Computed values

Compound	Symmetry	Theory	Volume magnetization μ_0M [T]	Spin polarisation P(E_F) [%]
In2La2Si	Cmcm, orthorhombic	r²SCAN	0.037	8